r²SCAN+rVV10 with HSE06 band edges gives F-43m CdTe(110) on P-3m1 CaMg2N2(10-11), fit 3 a band offset VBM(film) − VBM(substrate) of 0.0554 eV and a band offset CBM(film) − CBM(substrate) of -1.96 eV.
r²SCAN+rVV10 with HSE06 band edges predicts that the rhombohedral MgPdF6 (01-12)/hexagonal ZnO (10-10) interface has a band offset VBM(film) − VBM(substrate) of -2.75 eV and a band offset CBM(film) − CBM(substrate) of -1.03 eV.
r²SCAN+rVV10 with HSE06 band edges predicts that the cubic SrS (100)/cubic TiNiSn (100) interface has a band offset VBM(film) − VBM(substrate) of -2.64 eV and a band offset CBM(film) − CBM(substrate) of 0.181 eV.
r²SCAN+rVV10 with HSE06 band edges predicts that the cubic BaO (100)/tetragonal Sr4P2O (001) interface has a band offset VBM(film) − VBM(substrate) of -1.66 eV and a band offset CBM(film) − CBM(substrate) of -0.343 eV.
r²SCAN+rVV10 with HSE06 band edges gives Fm-3m CaO(100) on Pnma Ca2SiO4(100) a band offset VBM(film) − VBM(substrate) of 0.998 eV and a band offset CBM(film) − CBM(substrate) of 0.380 eV.
r²SCAN+rVV10 with HSE06 band edges predicts that the tetragonal Ba2OTe (001)/orthorhombic ScAlO3 (100) interface has a band offset VBM(film) − VBM(substrate) of 2.97 eV and a band offset CBM(film) − CBM(substrate) of -1.15 eV.
r²SCAN+rVV10 with HSE06 band edges predicts that the cubic MgAl2O4 (111)/tetragonal SrCu2O2 (100) interface has a band offset VBM(film) − VBM(substrate) of -1.55 eV and a band offset CBM(film) − CBM(substrate) of 2.63 eV.
r²SCAN+rVV10 with HSE06 band edges gives the cubic CdF2 (110)/cubic Ca2Nb2O7 (110) interface a band offset VBM(film) − VBM(substrate) of -2.98 eV and a band offset CBM(film) − CBM(substrate) of -0.682 eV.
r²SCAN+rVV10 with HSE06 band edges gives the cubic CaSe (100)/tetragonal Mg2NF (001) interface a band offset VBM(film) − VBM(substrate) of 0.448 eV and a band offset CBM(film) − CBM(substrate) of -0.379 eV.
r²SCAN+rVV10 with HSE06 band edges predicts that the tetragonal TeO2 (101)/orthorhombic SrSi6N8 (100) interface has a band offset VBM(film) − VBM(substrate) of 0.0372 eV and a band offset CBM(film) − CBM(substrate) of -0.279 eV.
r²SCAN+rVV10 with HSE06 band edges gives the orthorhombic YAlO3 (110)/rhombohedral Ga2O3 (10-11) interface, lattice match 2 a band offset VBM(film) − VBM(substrate) of 0.338 eV and a band offset CBM(film) − CBM(substrate) of 3.06 eV.
r²SCAN+rVV10 with HSE06 band edges predicts that the rhombohedral Al2O3 (01-12)/TiO2 (100) (P4_2/mnm) interface has a band offset VBM(film) − VBM(substrate) of -0.564 eV and a band offset CBM(film) − CBM(substrate) of 4.26 eV.
r²SCAN+rVV10 with HSE06 band edges predicts that the cubic ZnTe (110)/rhombohedral Tl2O (0001) interface has a band offset VBM(film) − VBM(substrate) of -0.272 eV and a band offset CBM(film) − CBM(substrate) of 0.799 eV.
r²SCAN+rVV10 with HSE06 band edges gives the cubic Si (110)/orthorhombic MgSiN2 (010) interface a band offset VBM(film) − VBM(substrate) of 2.74 eV and a band offset CBM(film) − CBM(substrate) of -1.73 eV.
r²SCAN+rVV10 with HSE06 band edges gives the tetragonal SrAu2O4 (100)/rhombohedral LiRhO2 (0001) interface a band offset VBM(film) − VBM(substrate) of -0.399 eV and a band offset CBM(film) − CBM(substrate) of -0.653 eV.
r²SCAN+rVV10 with HSE06 band edges predicts that the cubic NaBr (110)/monoclinic Ba2ZnO3 (010) interface, lattice match 2 has a band offset VBM(film) − VBM(substrate) of -1.01 eV and a band offset CBM(film) − CBM(substrate) of -0.144 eV.